DFT results

Task: estimate the SevenNet-l3i5 (machine-learned potential) result for LaBiAl2O6 (P4/mmm).
Answer: elastic constant C44 137.9 GPa, Poisson's ratio (Hill average) 0.272, longitudinal speed of sound in a polycrystal 6.853 km/s, transverse speed of sound in a polycrystal 3.836 km/s and elastic Debye temperature 571.3 K

Task: estimate the PBEsol result for L12 PdCu3 (Pm-3m) (biaxial ε_∥ = -1%, (001) plane).
Answer: density of states within about 0.2 eV of the Fermi level 0.372 states/eV per atom, energy relative to the unstrained cell 1.477 meV/atom and mean in-plane stress, positive in tension -1.845 GPa

Q: What does PBE give for CuAu-ordered AlInAs2 (P-4m2) (uniaxial strain ∥ [110]: +1.6%)?
A: The mean electron effective mass is 0.06 electron masses.

Task: estimate the PET-OMat-S (machine-learned potential) result for orthorhombic Fe2CoPd2Ni (Amm2).
Answer: bulk modulus 155 GPa

Q: What does PET-OMat-S (machine-learned potential) give for MnPt5Ni6 (P4/mmm) (remark: without LO-TO splitting)?
A: The highest zone-center phonon frequency is 254 cm⁻¹.

Q: What does GLLB-SC give for a 2D slab of GeP (+1.2% in-plane biaxial strain) (remark: doubtful)?
A: The hole mass (harmonic mean over directions) is 0.393 m_e.

Task: estimate the WC result for orthorhombic ScGaNb2O8 (C222) (remark: doubtful: it includes the strain energy of another functional's geometry).
Answer: formation energy -2.78 eV per atom

Q: What does GLLB-SC give for hexagonal LiNbO2 (P6_3/mmc) (uniaxial strain ∥ [0001]: -1.2%)?
A: The theoretical band gap is 2.39 eV.

Task: estimate the PBEsol result for orthorhombic LaZnSn (Ima2) (uniaxial strain ∥ [010]: -0.8%).
Answer: longest distance from Zn to its first shell of neighbours 2.673 Å

Task: estimate the PBEsol result for rhombohedral TaAsCl (R3m) (at a pressure of 0.5 GPa).
Answer: density of states within about 0.2 eV of the Fermi level 0.462 states/eV per atom

Q: What does SCAN give for rock-salt InN (Fm-3m)?
A: The bulk modulus is 197 GPa.
Measurements on InN (Fm-3m) find a bulk modulus of 170 GPa (rocksalt).

Task: estimate the PBE result for In2ScAlO6 (P4/mmm).
Answer: theoretical band gap 0.00 eV